Relaxed structures from a DFT study of interstitial Cl in Ga3AlAs4 (P-43m)

They can include metastable forms and reference structures, such as a clean host or a free molecule. Learned potentials proposed many of the starting structures, and made any amorphous part.

A periodic cell (Al12As48ClGa36, charge +1), relaxed in r2SCAN:
97
Lattice="5.6712 11.3425 5.6712 5.6712 5.6712 -11.3425 -5.6712 11.3425 -5.6712" pbc="T T T"
As 1.373 18.396 -15.581
Ga 0.007 14.188 -14.181
As 1.431 15.609 -12.766
As 4.21 24.078 -12.74
Al 0.087 11.359 -11.427
Ga 2.875 14.209 -11.359
Al -0.002 17.001 -11.355
Ga 2.848 8.501 -11.349
Ga 2.841 19.863 -11.341
Al 5.673 22.696 -11.325
As 1.493 12.715 -10.02
As -1.437 15.585 -9.958
As 1.409 18.432 -9.953
As 4.257 9.923 -9.93
As 7.053 12.768 -9.928
As 4.268 15.632 -9.93
As 7.074 18.453 -9.937
As 4.243 21.282 -9.926
Ga -0.063 14.002 -8.688
Ga 2.84 5.673 -8.512
Ga 0.079 8.538 -8.488
Ga 5.662 8.506 -8.499
Ga 8.46 11.349 -8.521
Ga -2.834 11.363 -8.514
Ga 2.867 11.352 -8.507
Ga 5.663 14.199 -8.503
Ga 2.796 17.005 -8.522
Ga 8.479 17.037 -8.508
Ga 0.029 19.838 -8.512
Ga 5.635 19.828 -8.516
Ga 2.829 22.691 -8.511
As 1.358 15.38 -7.323
As 4.254 7.086 -7.088
As 7.08 9.925 -7.087
As 1.466 9.956 -7.066
As -1.428 12.745 -7.083
As 4.274 12.776 -7.081
As 7.077 15.615 -7.087
As 4.208 18.436 -7.053
As 7.103 21.225 -7.137
As 1.413 21.278 -7.07
As 4.265 24.102 -7.104
Al -0.39 16.593 -6.085
Ga 2.865 8.508 -5.655
Al 0.01 11.341 -5.667
Al 5.669 11.337 -5.667
Ga -2.918 14.111 -5.673
Ga 2.81 14.177 -5.693
Ga 8.472 14.178 -5.658
Al 5.664 17.024 -5.658
Al 11.319 17.004 -5.661
Al 0.089 5.644 -5.61
Ga -2.811 8.521 -5.621
Ga 3.004 20.073 -5.645
Cl 1.481 17.3 -5.182
As 1.424 12.764 -4.26
As 7.066 12.76 -4.25
As -1.522 15.525 -4.251
As 9.915 15.585 -4.26
As 7.094 18.439 -4.262
As 1.447 7.101 -4.241
As -1.401 9.948 -4.23
As 4.268 9.932 -4.231
As 4.228 15.631 -4.238
As 4.409 21.408 -4.213
As 1.847 18.978 -3.717
Ga 2.809 5.654 -2.858
Ga 0.021 14.19 -2.857
Ga -2.824 5.666 -2.844
Ga 0.014 8.5 -2.828
Ga -2.823 11.364 -2.822
Ga 2.844 11.351 -2.826
Ga 5.653 14.183 -2.846
Ga -0.152 19.949 -2.725
Ga 3.049 17.059 -2.588
As 4.201 7.112 -1.461
As 1.4 4.244 -1.426
As -1.408 7.089 -1.425
As 1.418 9.934 -1.42
As -1.402 12.794 -1.416
As 4.25 12.776 -1.41
As 1.419 15.644 -1.426
As 7.089 15.593 -1.441
As 1.441 21.286 -1.395
As 4.43 18.508 -1.262
Al -0.008 5.662 -0.007
Ga 2.798 8.497 0.014
Al 0.009 11.357 -0.008
Al 5.662 11.352 0.002
Ga 2.828 14.195 -0.003
Ga 8.498 14.168 -0.033
As 4.213 9.946 1.403
As 7.086 12.762 1.399
As 4.263 15.602 1.408
As 1.422 18.438 1.419
Ga 5.665 14.167 2.822
As 4.261 12.752 4.245

A periodic cell (Al6As24ClGa18, charge +1), relaxed in r2SCAN with forces of up to 0.14 eV/Å left:
49
Lattice="-5.6712 -5.6712 5.6712 -5.6712 5.6712 5.6712 -5.6712 0 -11.3425" pbc="T T T"
As -7.094 1.335 -7.193
Ga -8.979 2.399 -6.144
Ga -8.513 -2.817 -5.686
Al -5.696 0.006 -5.675
As -9.901 -4.252 -4.253
As -7.104 -1.401 -4.265
As -10.016 1.359 -4.24
Ga -11.357 -2.819 -2.856
Ga -11.383 2.881 -2.87
Ga -5.655 -2.765 -2.847
Ga -8.53 -0.02 -2.849
Ga -2.83 0.022 -2.845
Ga -5.581 2.702 -2.728
As -9.944 4.297 -1.461
As -9.967 -1.394 -1.393
As -4.252 -1.371 -1.43
As -12.746 1.439 -1.414
As -7.139 1.408 -1.413
As -7.046 -4.07 -1.298
Ga -8.48 2.953 -0.067
Al -5.697 -0.001 -0.015
Al -11.172 0.195 0.032
Ga -8.522 -2.72 0.07
Cl -13.655 -1.316 0.278
As -7.115 4.348 1.326
As -9.915 -4.246 1.387
As -4.285 1.412 1.371
As -9.8 1.584 1.431
As -7.092 -1.361 1.462
As -12.23 -0.962 1.988
Ga -5.837 2.79 2.657
Ga -5.68 -2.818 2.833
Ga -2.869 -0.056 2.75
Ga -8.515 0.04 2.845
Ga -14.166 0.207 3.042
As -4.472 4.219 4.03
As -7.087 -4.234 4.245
As -4.268 -1.408 4.245
As -7.11 1.431 4.243
As -9.918 -1.381 4.284
Ga -8.521 2.855 5.63
Ga -8.51 -2.841 5.675
Al -5.734 -0.036 5.656
Al -11.309 0.081 5.686
As -7.101 4.25 7.023
As -7.125 -1.425 7.091
As -9.896 1.467 7.099
Ga -8.522 -0.001 8.504
Al -11.343 -0.006 11.318

A periodic cell (Al6As24ClGa18, charge +1), relaxed in r2SCAN with forces of up to 0.18 eV/Å left:
49
Lattice="-5.6712 -5.6712 5.6712 -5.6712 5.6712 5.6712 -5.6712 0 -11.3425" pbc="T T T"
Ga -8.493 -0.067 -8.433
As -9.948 -1.453 -7.06
As -7.084 1.416 -7.076
As -9.903 4.223 -7.068
Ga -8.551 -2.852 -5.658
Al -5.688 0.02 -5.655
Al -11.324 5.633 -5.661
Al -11.276 -0.01 -5.587
Ga -8.473 2.832 -5.639
As -7.261 -1.268 -4.28
As -9.937 -4.266 -4.241
As -12.719 -1.451 -4.217
As -4.241 1.386 -4.234
As -9.938 1.482 -4.207
Ga -11.317 -2.844 -2.795
Ga -5.89 -2.6 -2.845
Ga -2.826 -0.023 -2.819
Ga -8.594 0.084 -2.78
Ga -11.393 2.868 -2.848
As -12.88 1.443 -1.519
As -7.093 -4.242 -1.436
As -9.925 -1.398 -1.369
As -4.258 -1.442 -1.43
As -7.055 1.397 -1.406
As -9.951 4.289 -1.435
Al -11.49 0.031 -0.15
Ga -8.376 2.938 -0.088
Ga -8.526 -2.872 0.016
Al -5.637 -0.016 0.023
As -10.363 1.964 0.914
As -7.01 -1.524 1.402
As -12.718 -1.402 1.439
As -1.452 -1.418 1.398
As -7.047 4.261 1.439
As -4.243 1.314 1.516
Cl -9.995 0.477 2.573
Ga -5.61 -2.925 2.84
Ga -14.177 0.015 2.814
Ga -5.63 2.808 2.845
Ga -11.288 -2.857 2.855
Ga -8.036 -0.507 3.308
As -7.051 -4.312 4.262
As -6.99 1.406 4.342
As -9.863 -1.676 4.492
Al -11.316 -0.023 5.642
Ga -8.525 2.789 5.671
Ga -8.403 -3.035 5.848
As -9.912 1.356 7.062
Ga -8.542 -0.06 8.466

A periodic cell (Al6As24ClGa18, atomic moments summing to 0.6 μB), relaxed in r2SCAN with forces of up to 0.25 eV/Å left:
49
Lattice="-5.6712 -5.6712 5.6712 -5.6712 5.6712 5.6712 -5.6712 0 -11.3425" pbc="T T T"
As -9.873 -1.348 -7.124
As -7.088 1.456 -7.144
Ga -8.502 -2.798 -5.702
Al -5.669 0.041 -5.732
Ga -8.517 2.84 -5.709
As -9.95 -4.24 -4.317
As -7.085 -1.363 -4.277
As -9.953 1.455 -4.312
Ga -2.479 0.502 -3.26
Ga -11.35 -2.813 -2.902
Ga -8.526 0.084 -2.902
Ga -11.397 2.839 -2.89
Ga -14.183 -0.054 -2.81
Cl -4.226 0.103 -1.888
As -9.954 -1.318 -1.549
As -12.789 1.43 -1.453
As -9.997 4.244 -1.471
As -7.125 1.447 -1.424
As -4.844 -2.228 -0.823
Ga -8.5 -2.679 -0.189
Al -11.364 0.022 -0.052
Ga -8.568 2.862 -0.058
Al -5.733 -0.047 0.029
As -9.915 -4.033 1.157
As -12.796 -1.394 1.365
As -1.441 -1.389 1.361
As -9.953 1.429 1.376
As -4.28 1.428 1.372
As -7.115 4.258 1.366
As -7.187 -1.369 1.452
Ga -11.37 -2.814 2.78
Ga -5.589 -2.725 2.784
Ga -14.278 -0.04 2.775
Ga -8.587 0.017 2.836
Ga -2.826 0.055 2.783
Ga -11.461 2.724 2.771
Ga -5.689 2.842 2.808
As -6.963 -4.1 4.213
As -9.976 -1.406 4.227
As -12.888 1.334 4.183
As -7.095 1.401 4.207
As -4.269 4.226 4.236
Ga -8.537 -2.814 5.622
Al -11.367 0.016 5.627
Al -5.675 0.008 5.626
Ga -8.445 2.715 5.727
As -7.107 -1.405 7.04
As -9.921 1.338 7.148
Al -11.35 0.006 11.272

A periodic cell (Al6As24ClGa18, charge -1), relaxed in r2SCAN:
49
Lattice="-5.6712 -5.6712 5.6712 -5.6712 5.6712 5.6712 -5.6712 0 -11.3425" pbc="T T T"
As -7.044 1.369 -7.125
Ga -8.494 -2.787 -5.667
Al -11.351 -0.032 -5.656
Ga -8.469 2.797 -5.703
Al -5.636 0.008 -5.637
Al -11.289 5.612 -5.612
As -7.052 -1.41 -4.253
Cl -9.977 4.314 -4.307
As -9.913 -4.091 -4.226
As -12.764 -1.426 -4.248
As -9.911 1.302 -4.233
Ga -11.331 -2.775 -2.795
Ga -8.493 -0.056 -2.818
Ga -2.807 -0.004 -2.814
Ga -11.396 2.795 -2.803
As -7.038 -4.226 -1.378
As -9.901 -1.41 -1.352
As -4.267 -1.411 -1.44
As -12.796 1.366 -1.363
As -7.088 1.406 -1.403
As -9.91 4.228 -1.307
Ga -8.48 -2.839 0.037
Al -11.313 0 0.048
Al -5.67 -0.013 -0.007
Ga -8.502 2.813 0.051
As -1.58 -1.451 1.415
As -7.07 -1.412 1.441
As -4.251 1.399 1.388
As -7.095 4.249 1.419
As -9.886 -4.26 1.451
As -12.637 -1.447 1.463
As -9.895 1.39 1.465
Ga -2.882 -0.012 2.837
Ga -11.322 2.832 2.825
Ga -5.675 2.815 2.767
Ga -11.279 -2.855 2.881
Ga -5.675 -2.852 2.857
Ga -14.151 0.034 2.871
Ga -8.477 -0.007 2.881
As -7.051 -4.286 4.283
As -9.895 -1.42 4.298
As -4.272 -1.417 4.258
As -7.071 1.436 4.274
Ga -8.478 -2.861 5.677
Al -11.338 -0.017 5.691
Ga -8.58 2.821 5.653
As -9.95 1.413 7.088
Ga -8.511 0 8.467
As -9.923 -1.451 9.772

A periodic cell (Al6As24ClGa18, charge +1), relaxed in HSE06 with forces of up to 0.11 eV/Å left:
49
Lattice="-5.6712 -5.6712 5.6712 -5.6712 5.6712 5.6712 -5.6712 0 -11.3425" pbc="T T T"
As -7.139 1.419 -7.054
As -9.933 -1.403 -7.039
Al -11.357 0.022 -5.652
Al -5.601 0.106 -5.681
Ga -8.575 2.852 -5.654
Ga -8.322 -2.588 -5.629
As -6.94 -1.249 -4.191
As -9.949 1.424 -4.23
As -9.493 -3.687 -3.693
Ga -2.888 0.026 -2.876
Ga -14.21 0.009 -2.787
Ga -8.502 0.052 -2.815
Ga -11.353 2.839 -2.822
Ga -11.503 -2.713 -2.716
As -9.901 -1.374 -1.375
As -4.233 -1.418 -1.421
As -12.776 1.449 -1.357
As -7.098 1.448 -1.4
As -9.941 4.302 -1.424
As -6.939 -4.183 -1.26
Al -11.344 0.035 0.04
Al -5.69 -0.031 -0.049
Ga -8.54 2.857 -0.012
Ga -8.457 -2.777 0.054
Cl -15.527 0.388 0.427
As -4.264 1.341 1.343
As -9.914 -4.165 1.414
As -12.8 -1.366 1.429
As -9.917 1.427 1.429
As -7.133 4.251 1.412
As -1.509 -1.48 1.454
As -7.059 -1.374 1.465
Ga -5.763 2.68 2.688
Ga -11.379 -2.805 2.836
Ga -2.881 0.01 2.845
Ga -11.296 2.851 2.844
Ga -5.653 -2.831 2.856
Ga -8.527 -0.001 2.86
Ga -13.994 0.047 3.076
As -4.321 4.049 4.054
As -7.159 -4.22 4.204
As -9.943 -1.421 4.261
As -7.12 1.403 4.27
Al -6.07 5.269 5.282
Ga -8.544 -2.834 5.687
Ga -8.567 2.788 5.689
Al -11.297 -0.039 5.75
As -7.132 -1.376 7.088
As -9.939 1.395 7.139

A periodic cell (Al6As24ClGa18, charge -1), relaxed in HSE06:
49
Lattice="-5.6712 -5.6712 5.6712 -5.6712 5.6712 5.6712 -5.6712 0 -11.3425" pbc="T T T"
As -7.104 1.417 -7.099
Ga -8.544 -2.809 -5.704
Al -5.697 0.028 -5.654
Ga -8.528 2.777 -5.663
Al -11.359 0.006 -5.644
As -10.042 -4.235 -4.239
As -7.12 -1.309 -4.222
As -9.956 1.415 -4.238
As -4.255 1.415 -4.246
Ga -11.367 2.864 -2.877
Ga -11.388 -2.801 -2.819
Ga -5.639 -2.807 -2.8
Ga -8.536 0.039 -2.791
Ga -2.834 0.015 -2.837
Ga -5.68 2.776 -2.813
As -12.792 1.428 -1.566
As -15.581 -1.386 -1.388
As -9.965 -1.388 -1.383
As -4.237 -1.36 -1.374
As -7.084 1.412 -1.369
As -9.976 4.215 -1.356
As -7.113 -4.232 -1.311
Ga -8.534 -2.801 0.038
Al -5.675 0.014 0.044
Ga -8.454 2.861 0.035
Al -11.396 0.05 0.06
As -12.784 -1.566 1.441
As -7.087 -1.409 1.444
As -1.432 -1.378 1.398
Cl -12.709 1.365 1.362
As -4.267 1.452 1.432
As -9.774 1.43 1.455
As -7.058 4.277 1.455
Ga -5.676 -2.823 2.832
Ga -2.849 0.021 2.822
Ga -14.226 -0.042 2.873
Ga -8.446 0.017 2.881
Ga -5.659 2.863 2.883
As -7.106 -4.227 4.237
As -9.951 -1.391 4.24
As -4.295 -1.366 4.23
As -7.072 1.446 4.307
Ga -8.541 -2.82 5.647
Al -5.711 -5.638 5.658
Al -11.355 0.021 5.698
Ga -8.514 2.862 5.686
As -7.123 -1.423 7.064
As -9.946 1.437 7.073
Ga -8.534 0.008 8.444

A periodic cell (Al6As24ClGa18, net moment 1 μB), relaxed in HSE06:
49
Lattice="-5.6712 -5.6712 5.6712 -5.6712 5.6712 5.6712 -5.6712 0 -11.3425" pbc="T T T"
As -9.925 -1.413 -7.055
As -7.125 1.438 -7.084
Al -5.61 0.108 -5.706
Ga -8.586 2.844 -5.682
Ga -8.367 -2.636 -5.605
As -6.949 -1.234 -4.215
As -9.95 1.415 -4.235
As -9.279 -3.488 -3.482
Ga -2.897 0.016 -2.894
Ga -5.672 -2.803 -2.81
Ga -14.212 -0.023 -2.781
Ga -8.521 0.027 -2.805
Ga -11.366 2.828 -2.831
Ga -11.417 -2.708 -2.725
As -4.248 -1.416 -1.426
As -7.111 1.449 -1.411
As -12.796 1.452 -1.367
As -9.947 4.287 -1.434
As -6.96 -4.211 -1.258
As -9.953 -1.298 -1.3
Al -5.703 -0.032 -0.059
Ga -8.473 -2.762 0.028
Ga -8.559 2.849 -0.011
Al -11.384 0.086 0.089
Cl -15.6 0.428 0.435
As -4.253 1.318 1.317
As -9.919 -4.169 1.392
As -12.818 -1.386 1.425
As -7.134 4.233 1.403
As -7.065 -1.379 1.459
As -9.937 1.452 1.469
Ga -5.76 2.639 2.659
Ga -11.382 -2.81 2.824
Ga -2.863 -0.001 2.833
Ga -5.665 -2.843 2.859
Ga -8.538 -0.008 2.861
Ga -14.048 0.053 3.017
As -4.34 4.003 4.012
As -7.163 -4.258 4.191
As -9.946 -1.432 4.271
As -7.122 1.386 4.267
Al -6.021 5.248 5.27
Ga -8.52 -2.849 5.677
Al -5.682 0.004 5.682
Ga -8.58 2.777 5.678
Al -11.302 -0.037 5.756
As -7.115 -1.392 7.092
As -9.934 1.385 7.147
As -7.187 4.172 7.099

A periodic cell (Al6As24ClGa18, charge +1), relaxed in DD-RSH-CAM:
49
Lattice="-5.6712 -5.6712 5.6712 -5.6712 5.6712 5.6712 -5.6712 0 -11.3425" pbc="T T T"
As -9.936 -1.405 -7.034
As -7.139 1.414 -7.05
Al -11.356 0.023 -5.653
Al -5.599 0.108 -5.682
Ga -8.576 2.852 -5.653
Ga -8.321 -2.589 -5.627
As -6.934 -1.244 -4.193
As -9.952 1.42 -4.232
As -9.492 -3.689 -3.694
Ga -2.888 0.029 -2.875
Ga -14.208 0.009 -2.783
Ga -8.503 0.049 -2.815
Ga -11.353 2.836 -2.821
Ga -11.508 -2.716 -2.719
As -9.907 -1.375 -1.376
As -4.234 -1.416 -1.42
As -12.774 1.446 -1.353
As -7.097 1.446 -1.398
As -9.945 4.306 -1.427
As -6.934 -4.186 -1.255
Al -5.691 -0.032 -0.051
Al -11.344 0.033 0.038
Ga -8.542 2.859 -0.014
Ga -8.456 -2.775 0.051
Cl -15.526 0.387 0.427
As -4.265 1.336 1.339
As -9.916 -4.163 1.412
As -12.8 -1.363 1.425
As -9.918 1.424 1.424
As -7.133 4.254 1.411
As -1.505 -1.476 1.456
As -7.056 -1.37 1.464
Ga -5.766 2.677 2.685
Ga -11.382 -2.804 2.834
Ga -2.884 0.009 2.847
Ga -11.297 2.849 2.842
Ga -5.652 -2.831 2.855
Ga -8.527 0 2.861
Ga -13.993 0.048 3.074
As -4.322 4.05 4.055
As -7.154 -4.219 4.209
As -9.946 -1.42 4.263
As -7.118 1.402 4.276
Al -6.067 5.271 5.285
Ga -8.544 -2.833 5.688
Ga -8.567 2.789 5.691
Al -11.296 -0.041 5.753
As -7.131 -1.371 7.083
As -9.939 1.391 7.14

A periodic cell (Al6As24ClGa18, charge -1), relaxed in DD-RSH-CAM:
49
Lattice="-5.6712 -5.6712 5.6712 -5.6712 5.6712 5.6712 -5.6712 0 -11.3425" pbc="T T T"
As -7.1 1.415 -7.098
Ga -8.542 -2.811 -5.702
Al -5.697 0.028 -5.655
Ga -8.529 2.777 -5.665
Al -11.358 0.005 -5.643
As -4.256 1.413 -4.251
As -10.044 -4.238 -4.242
As -7.117 -1.306 -4.225
As -9.957 1.412 -4.24
Ga -11.365 2.866 -2.877
Ga -11.386 -2.8 -2.819
Ga -5.642 -2.808 -2.803
Ga -8.537 0.037 -2.788
Ga -2.835 0.013 -2.839
Ga -5.678 2.776 -2.813
As -12.789 1.427 -1.563
As -15.583 -1.383 -1.384
As -9.972 -1.383 -1.377
As -4.244 -1.36 -1.374
As -7.082 1.409 -1.367
As -9.976 4.221 -1.355
As -7.11 -4.235 -1.309
Ga -8.535 -2.799 0.036
Al -5.676 0.013 0.045
Ga -8.454 2.863 0.032
Al -11.401 0.054 0.064
As -12.782 -1.563 1.44
As -7.084 -1.408 1.441
As -1.43 -1.377 1.394
Cl -12.712 1.369 1.365
As -4.27 1.45 1.43
As -9.776 1.428 1.453
As -7.055 4.277 1.453
Ga -5.674 -2.824 2.833
Ga -2.849 0.02 2.823
Ga -14.224 -0.04 2.871
Ga -8.445 0.016 2.882
Ga -5.658 2.862 2.884
As -7.105 -4.23 4.238
As -9.955 -1.388 4.242
As -4.294 -1.365 4.235
As -7.069 1.443 4.31
Ga -8.543 -2.821 5.645
Al -5.712 -5.637 5.657
Al -11.355 0.02 5.698
Ga -8.516 2.861 5.685
As -7.12 -1.423 7.06
As -9.947 1.434 7.072
Ga -8.534 0.006 8.444

A periodic cell (Al6As24ClGa18, net moment 1 μB), relaxed in DD-RSH-CAM:
49
Lattice="-5.6712 -5.6712 5.6712 -5.6712 5.6712 5.6712 -5.6712 0 -11.3425" pbc="T T T"
As -9.928 -1.413 -7.051
As -7.125 1.435 -7.082
Al -5.607 0.112 -5.708
Ga -8.587 2.845 -5.682
Ga -8.367 -2.637 -5.605
As -6.944 -1.229 -4.221
As -9.951 1.411 -4.238
As -9.274 -3.485 -3.478
Ga -2.897 0.019 -2.893
Ga -5.677 -2.804 -2.811
Ga -14.21 -0.024 -2.776
Ga -8.523 0.021 -2.806
Ga -11.366 2.826 -2.832
Ga -11.42 -2.709 -2.726
As -4.25 -1.416 -1.426
As -7.111 1.445 -1.409
As -12.795 1.45 -1.364
As -9.952 4.289 -1.436
As -6.956 -4.218 -1.253
As -9.961 -1.295 -1.298
Al -5.704 -0.035 -0.062
Ga -8.472 -2.76 0.021
Ga -8.561 2.85 -0.013
Al -11.386 0.088 0.092
Cl -15.596 0.432 0.438
As -4.253 1.311 1.311
As -9.919 -4.167 1.389
As -12.818 -1.385 1.42
As -7.134 4.235 1.403
As -7.063 -1.377 1.457
As -9.938 1.452 1.468
Ga -5.762 2.634 2.655
Ga -11.384 -2.811 2.823
Ga -2.865 -0.002 2.836
Ga -5.664 -2.842 2.858
Ga -8.538 -0.009 2.862
Ga -14.048 0.051 3.016
As -4.343 4.003 4.012
As -7.158 -4.258 4.196
As -9.95 -1.431 4.272
As -7.121 1.385 4.272
Al -6.016 5.252 5.274
Ga -8.52 -2.848 5.677
Al -5.682 0.005 5.682
Ga -8.58 2.778 5.681
Al -11.3 -0.041 5.76
As -7.114 -1.388 7.088
As -9.934 1.38 7.148
As -7.183 4.177 7.099

A periodic cell (Al6As24ClGa18, charge -1), relaxed in HSE06:
49
Lattice="-5.6712 -5.6712 5.6712 -5.6712 5.6712 5.6712 -5.6712 0 -11.3425" pbc="T T T"
As -7.042 1.371 -7.126
Ga -8.492 -2.785 -5.667
Al -11.351 -0.032 -5.657
Ga -8.468 2.795 -5.702
Al -5.636 0.008 -5.638
Al -11.288 5.612 -5.612
As -7.051 -1.409 -4.251
Cl -9.974 4.311 -4.304
As -9.911 -4.098 -4.229
As -12.759 -1.426 -4.248
As -9.915 1.308 -4.236
Ga -11.325 -2.775 -2.796
Ga -8.495 -0.05 -2.819
Ga -2.805 0 -2.811
Ga -11.393 2.797 -2.801
As -7.04 -4.231 -1.375
As -9.898 -1.408 -1.35
As -4.265 -1.413 -1.443
As -12.795 1.367 -1.365
As -7.087 1.404 -1.402
As -9.908 4.232 -1.312
Ga -8.483 -2.843 0.04
Al -11.31 0.005 0.048
Al -5.668 -0.016 -0.009
Ga -8.504 2.815 0.052
As -1.572 -1.451 1.417
As -7.071 -1.412 1.438
As -4.25 1.397 1.386
As -7.096 4.248 1.424
As -9.89 -4.262 1.454
As -12.641 -1.442 1.457
As -9.893 1.388 1.469
Ga -2.88 -0.01 2.837
Ga -11.327 2.828 2.827
Ga -5.674 2.813 2.769
Ga -11.284 -2.85 2.879
Ga -5.676 -2.852 2.854
Ga -14.149 0.035 2.868
Ga -8.473 -0.011 2.885
As -7.049 -4.282 4.287
As -9.897 -1.422 4.3
As -4.272 -1.418 4.256
As -7.071 1.438 4.276
Ga -8.477 -2.859 5.681
Al -11.339 -0.021 5.693
Ga -8.578 2.822 5.656
As -9.951 1.411 7.087
Ga -8.512 -0.003 8.469
As -9.922 -1.454 9.78

A periodic cell (Al6As24ClGa18, charge -1), relaxed in DD-RSH-CAM:
49
Lattice="-5.6712 -5.6712 5.6712 -5.6712 5.6712 5.6712 -5.6712 0 -11.3425" pbc="T T T"
As -7.042 1.371 -7.118
Ga -8.493 -2.784 -5.67
Al -11.349 -0.033 -5.656
Ga -8.471 2.801 -5.7
Al -5.637 0.01 -5.638
Al -11.285 5.61 -5.61
As -12.758 -1.423 -4.251
As -7.049 -1.407 -4.256
Cl -9.971 4.308 -4.301
As -9.915 -4.1 -4.231
As -9.916 1.306 -4.239
As -4.223 1.408 -4.22
Ga -11.329 -2.775 -2.795
Ga -8.494 -0.051 -2.82
Ga -2.804 0 -2.811
Ga -11.391 2.8 -2.806
As -9.9 -1.407 -1.35
As -4.271 -1.408 -1.441
As -12.788 1.367 -1.362
As -7.085 1.404 -1.402
As -9.914 4.235 -1.309
Ga -8.484 -2.844 0.038
Al -11.31 0.002 0.045
Al -5.672 -0.015 -0.008
Ga -8.504 2.814 0.05
As -7.07 -1.411 1.437
As -1.57 -1.447 1.413
As -4.256 1.393 1.383
As -7.093 4.253 1.418
As -12.639 -1.438 1.454
As -9.897 1.385 1.465
Ga -2.879 -0.006 2.839
Ga -11.33 2.827 2.827
Ga -5.677 2.812 2.769
Ga -5.675 -2.854 2.853
Ga -11.284 -2.849 2.879
Ga -14.154 0.033 2.866
Ga -8.475 -0.01 2.884
As -7.045 -4.287 4.292
As -9.899 -1.418 4.301
As -4.276 -1.414 4.257
As -12.711 1.434 4.297
As -7.067 1.432 4.28
Ga -8.478 -2.861 5.682
Al -11.338 -0.019 5.692
Ga -8.578 2.823 5.652
As -9.951 1.408 7.084
Ga -8.509 0 8.47
As -9.925 -1.451 9.782

A periodic cell (Al6As24ClGa18, atomic moments summing to 0.6 μB), relaxed in r2SCAN with forces of up to 0.11 eV/Å left:
49
Lattice="-5.6712 -5.6712 5.6712 -5.6712 5.6712 5.6712 -5.6712 0 -11.3425" pbc="T T T"
Ga -8.495 -0.023 -8.481
As -9.904 -1.435 -7.061
As -7.085 1.391 -7.074
As -9.921 4.238 -7.07
Ga -8.475 -2.895 -5.687
Al -5.654 -0.022 -5.653
Ga -8.548 2.758 -5.656
Al -11.3 -0.054 -5.595
As -9.914 -4.289 -4.281
As -7.052 -1.445 -4.233
As -9.923 1.368 -4.203
As -4.237 1.393 -4.238
As -12.7 4.27 -4.214
Ga -11.347 -2.913 -2.874
Ga -8.483 -0.023 -2.81
Ga -2.798 0.021 -2.815
Ga -11.348 2.778 -2.798
Ga -5.662 2.791 -2.828
Ga -5.609 -2.676 -2.651
As -12.988 1.327 -1.653
As -9.916 -1.514 -1.475
As -7.085 1.415 -1.363
As -9.902 4.221 -1.379
As -4.2 -1.253 -1.254
Al -11.743 -0.356 -0.392
Ga -8.506 -2.871 0.011
Al -5.665 0.086 0.115
Ga -8.32 2.985 0.066
Cl -10.92 1.426 0.433
As -12.819 -1.52 1.436
As -7.077 -1.431 1.418
As -4.235 1.452 1.504
As -6.919 4.408 1.453
As -9.169 2.055 2.186
Ga -5.649 -2.83 2.838
Ga -14.199 -0.026 2.82
Ga -8.405 -0.081 2.947
Ga -5.669 2.849 2.893
As -12.763 1.43 4.203
As -7.061 -4.241 4.257
As -9.929 -1.446 4.262
As -7 1.393 4.364
Al -11.299 0.084 5.595
Ga -8.511 -2.873 5.672
Ga -8.432 2.889 5.694
As -9.949 1.496 6.984
As -7.108 -1.469 7.081
Ga -8.683 -0.063 8.323
Al -11.332 -0.008 11.332
